Simulation summary

Task: estimate the ωB97M-V//ωB97X-D3(BJ) result for the reaction BO(g) + e⁻ → B⁺(g) + O⁻(g) + e⁻ (remark: not checked against measurements).
Answer: thermochemical threshold energy at 0 K 15.04 eV

Task: estimate the ωB97M-V//ωB97X-D3(BJ) result for the gas-phase dissociative electron attachment e⁻ + TaF5(C2H4) → TaF5⁻ + C2H4 (remark: not checked against measurements).
Answer: thermochemical threshold energy at 0 K -0.74 eV

Q: What does CCSD(T)//ωB97X-D3(BJ) give for the gas-phase dissociative ionization e⁻ + IrH(CO)3 → Ir(CO)3 + H⁺ + 2 e⁻ (remark: not checked against measurements)?
A: The thermochemical threshold energy at 0 K is 17.00 eV.

Q: What does PBE0-D3(BJ)//ωB97X-D3(BJ) give for the gas-phase dissociative electron attachment e⁻ + Rh(dmae) → Rh⁻ + dmae (dmae: 2-dimethylaminoethoxo) (remark: not checked against measurements; a ground state's spin is unsure; an atom's spin-orbit lowering may be too small)?
A: The thermochemical threshold energy at 0 K is 2.08 eV.

Task: estimate the PBE0-D3(BJ)//ωB97X-D3(BJ) result for the gas-phase dissociative ionization e⁻ + Sn(O)Me2 → SnMe2⁺ + O + 2 e⁻ (remark: not checked against measurements).
Answer: thermochemical threshold energy at 0 K 11.11 eV

Task: estimate the ωB97M-V//ωB97X-D3(BJ) result for the gas-phase ion-pair formation e⁻ + n-C3F7 → C2F4⁺ + CF3⁻ + e⁻ (parent molecule: heptafluoropropyl radical) (remark: not checked against measurements).
Answer: thermochemical threshold energy at 0 K 9.73 eV

Q: What does ωB97M-V//ωB97X-D3(BJ) give for the dipolar dissociation (DD) channel e⁻ + C2Cl4 → Cl⁻ + [CCl2CCl]⁺ + e⁻ (gas phase) (parent molecule: tetrachloroethylene) (remark: not checked against measurements)?
A: The thermochemical threshold energy at 0 K is 8.95 eV.

Q: What does CCSD(T)//ωB97X-D3(BJ) give for the dissociative attachment process e + WH2F → H + WHF⁻ in the gas phase (remark: not checked against measurements; a ground state's spin is unsure)?
A: The thermochemical threshold energy at 0 K is 1.76 eV.

Task: estimate the r2SCAN-D4//ωB97X-D3(BJ) result for the gas-phase ion-pair formation e⁻ + NMe2Pr → (CH3)2NCHCH2CH3⁺ + H⁻ + e⁻ (parent molecule: N,N-dimethylpropylamine) (remark: not checked against measurements).
Answer: thermochemical threshold energy at 0 K 8.15 eV

Task: estimate the B2GP-PLYP-D3(BJ)//ωB97X-D3(BJ) result for the gas-phase dissociative ionization e⁻ + W(iPr)F5 → WF5 + iPr⁺ + 2 e⁻ (remark: not checked against measurements).
Answer: thermochemical threshold energy at 0 K 9.28 eV

Task: estimate the r2SCAN-D4//ωB97X-D3(BJ) result for the gas-phase ion-pair formation e⁻ + AsCl2(NEt2) → AsCl2⁻ + NEt2⁺ (rearranged) + e⁻ (remark: not checked against measurements; a ground state's spin is unsure).
Answer: thermochemical threshold energy at 0 K 5.95 eV

Q: What does r2SCAN-D4//ωB97X-D3(BJ) give for the dipolar dissociation (DD) channel e⁻ + MnF2 → F⁻ + [MnF]⁺ + e⁻ (gas phase) (remark: not checked against measurements)?
A: The thermochemical threshold energy at 0 K is 10.39 eV.